formula & space group & system & functional & remark & result & measured \\
\hline
HZO & P2$_{1}$ & $\mathrm{H_{i}}$, ordered phase of the alloy & HSE & a lower state may be missing; the carriers may be the host's own; the host's gap may be too narrow & transition level above valence band (+1/-1) 4.03 eV; transition level below conduction band (+1/-1) 1.72 eV & - \\
α-GeTe & R3m & Bi on Ge's site & HSE06 + a hydrogenic model with r²SCAN's band mass & spin-orbit coupling matters here, and is left out; this method missed its lab check & transition level above valence band (+1/0) 0.73 eV; transition level below conduction band (+1/0) 0.00 eV & - \\
theta-alumina & C2/m & $\mathrm{V_{Al}}$, global-minimum configuration found for each charge state & DD-r²SCAN & a doubtful state; not checked against measurements & transition level above valence band (-2/-3) 3.79 eV; pressure coefficient of the transition level's height above the valence band (-2/-3) 5 meV/GPa; pressure coefficient of the transition level's depth below the conduction band (-2/-3) 41 meV/GPa & - \\
tetragonal rutile SnO2 & - & Er on Sn's site & HSE & a lower state may be missing; a charge may not be stable; the carriers may be the host's own; the host's gap may be too narrow; not checked against measurements; 4f levels left out & transition level above valence band (+1/0) 0.11 eV; transition level below conduction band (+1/0) 2.75 eV & - \\
wurtzite ZnO & P63mc & Re on Zn's site & HSE & spin-orbit coupling matters here, and is left out; less sure for a partly filled d or f shell; a charge may not be stable; the host's gap may be too narrow & transition level above valence band (+4/+3) 0.04 eV; transition level below conduction band (+4/+3) 2.51 eV & - \\
B_Se in free-standing monolayer 2H-WSe$_{2}$ & - & - & r²SCAN+rVV10 with spin–orbit coupling & such values missed their lab check & transition level above valence band (+1/0) -0.34 eV; transition level below conduction band (+1/0) 1.75 eV; transition level relative to the vacuum level (+1/0) -5.43 eV; transition level above valence band (0/-1) 0.45 eV; transition level below conduction band (0/-1) 0.96 eV; transition level relative to the vacuum level (0/-1) -4.64 eV & - \\
Pd_Mo in free-standing monolayer 2H-MoSe$_{2}$ & - & - & dielectric-dependent range-separated hybrid r²SCAN & such values missed their lab check & transition level above valence band (+1/0) 0.67 eV; transition level below conduction band (+1/0) 1.76 eV; transition level relative to the vacuum level (+1/0) -5.31 eV; transition level above valence band (0/-1) 1.62 eV; transition level below conduction band (0/-1) 0.82 eV; transition level relative to the vacuum level (0/-1) -4.37 eV & - \\
C on B's site beside P on N's site in free-standing monolayer h-BN & - & - & HSE & such values missed their lab check & transition level above valence band (+1/0) 2.48 eV; transition level relative to the vacuum level (+1/0) -4.09 eV; transition level above valence band (0/-1) 5.56 eV; transition level relative to the vacuum level (0/-1) -1.01 eV & - \\
beta-gallium oxide & - & $\mathrm{F_{O}}$-$\mathrm{N_{O}}$ complex, global-minimum configuration found for each charge state & HSE & the pair may not be bound; not checked against measurements & transition level above valence band (+2/+1) 1.22 eV; pressure coefficient of the transition level's height above the valence band (+2/+1) -11 meV/GPa; pressure coefficient of the transition level's depth below the conduction band (+2/+1) 57 meV/GPa & - \\
t-hafnium oxide & - & $\mathrm{Cr_{Hf}}$ & r²SCAN with HSE06 band edges & less sure for a partly filled d or f shell; the host's gap may be too narrow; this method missed its lab check & transition level above valence band (0/-1) 2.48 eV; transition level below conduction band (0/-1) 3.88 eV; transition level above valence band (-1/-2) 4.46 eV; transition level below conduction band (-1/-2) 1.90 eV & - \\
a vacancy of Zr in free-standing monolayer ZrNCl (β) & - & - & r²SCAN+rVV10 & such values missed their lab check & transition level above valence band (+2/+1) 0.00 eV; transition level below conduction band (+2/+1) 2.19 eV; transition level relative to the vacuum level (+2/+1) -6.95 eV; transition level above valence band (+1/0) 0.50 eV; transition level below conduction band (+1/0) 1.69 eV; transition level relative to the vacuum level (+1/0) -6.45 eV & - \\
hafnium silicate & I4$_{1}$/amd & $\mathrm{V_{Si}}$, spin magnetic moments of 3 and 2 μB in charge states +1 and 0, respectively & HSE & the same atoms are lower as another defect; the spin is unsure & transition level above valence band (+1/0) 1.60 eV; transition level below conduction band (+1/0) 5.64 eV & - \\
zircon (ZrSiO$_{4}$) & - & $\mathrm{Ga_{Zr}}$ & HSE & the carriers may be the host's own; a charge may not be stable; the host's gap may be too narrow; not checked against measurements & transition level above valence band (-1/-3) 6.03 eV; transition level below conduction band (-1/-3) 0.42 eV & - \\
InGaZnO4 & P2/m & vacancy of In, with its cations ordered, in its lowest form at each charge & HSEsol & a doubtful state; not checked against measurements & transition level above valence band (0/-2) 1.38 eV; pressure coefficient of the transition level's height above the valence band (0/-2) -14 meV/GPa; pressure coefficient of the transition level's depth below the conduction band (0/-2) 37 meV/GPa & - \\
Al$_{7}$GaN$_{8}$ & Cm & $\mathrm{Fe_{Ga}}$, ordered phase of the alloy & r²SCAN with HSE06 band edges & less sure for a partly filled d or f shell; the host's gap may be too narrow; this method missed its lab check & transition level above valence band (+1/0) 0.90 eV; transition level below conduction band (+1/0) 4.33 eV; transition level above valence band (0/-1) 3.68 eV; transition level below conduction band (0/-1) 1.55 eV & - \\
diamond cubic Si & Fd-3m & interstitial Hf, in its lowest form at each charge & r²SCAN & the spin is unsure & transition level above valence band (+1/0) 0.57 eV; pressure coefficient of the transition level's height above the valence band (+1/0) -17 meV/GPa; pressure coefficient of the transition level's depth below the conduction band (+1/0) -1 meV/GPa & Si (Fd-3m): defect level below the conduction band 0.4 eV (single crystal, for Hf, donor, interstitial, DLTS) \\
gallium nitride & - & $\mathrm{Rh_{i}}$, global-minimum configuration found for each charge state & DD-r²SCAN & not checked against measurements & transition level above valence band (+1/0) 2.34 eV; pressure coefficient of the transition level's height above the valence band (+1/0) 21 meV/GPa; pressure coefficient of the transition level's depth below the conduction band (+1/0) 17 meV/GPa & - \\
β-silicon carbide & - & $\mathrm{Al_{C}}$ & HSE & a charge may not be stable; not checked against measurements & transition level above valence band (+3/+2) 0.72 eV; transition level below conduction band (+3/+2) 1.50 eV; transition level above valence band (+2/+1) 0.92 eV; transition level below conduction band (+2/+1) 1.31 eV & - \\
C on Te's site in free-standing monolayer GaTe & - & - & rev-vdW-DF2 & such values missed their lab check & transition level above valence band (+1/0) -0.26 eV; transition level below conduction band (+1/0) 1.72 eV; transition level relative to the vacuum level (+1/0) -5.76 eV; transition level above valence band (0/-1) 0.89 eV; transition level below conduction band (0/-1) 0.56 eV; transition level relative to the vacuum level (0/-1) -4.60 eV & - \\
GeSi$_{3}$ & P$\bar{4}$m2 & $\mathrm{Co_{Si}}$, at the 1c lattice site of an ordered alloy, surrounded by 4 silicon atoms averaging 2.36 Å from the site & DD-RSH-CAM & less sure for a partly filled d or f shell; a charge may not be stable; this method missed its lab check & transition level above valence band (+1/0) 0.01 eV; transition level below conduction band (+1/0) 0.88 eV; transition level above valence band (-1/-2) 0.64 eV; transition level below conduction band (-1/-2) 0.26 eV & - \\
rutile TiO2 & P42/mnm & P on O's site & HSE & a charge may not be stable; the host's gap is unsure; not checked against measurements & transition level above valence band (+5/+4) 3.17 eV; transition level below conduction band (+5/+4) 0.23 eV & - \\
P on Se's site in free-standing monolayer GeSe (puckered) & - & - & HSE & such values missed their lab check & transition level above valence band (0/-1) 0.61 eV; transition level below conduction band (0/-1) 1.30 eV; transition level relative to the vacuum level (0/-1) -4.51 eV & - \\
Si2ON2 & Cmc21 & interstitial Ni & G0W0@r²SCAN + r²SCAN relaxation energies & a lower state may be missing; less sure for a partly filled d or f shell; a charge may not be stable; the host's gap may be too narrow; not converged with the cell's size; not checked against measurements & transition level above valence band (0/-1) 5.61 eV; transition level above valence band (-1/-2) 5.81 eV & - \\
A-type lanthanum oxide & - & $\mathrm{Pd_{La}}$ & HSE & less sure for a partly filled d or f shell; r2SCAN misplaces the host's 4f levels; the host's gap may be too narrow & transition level above valence band (-1/-3) 3.23 eV; transition level below conduction band (-1/-3) 2.04 eV & - \\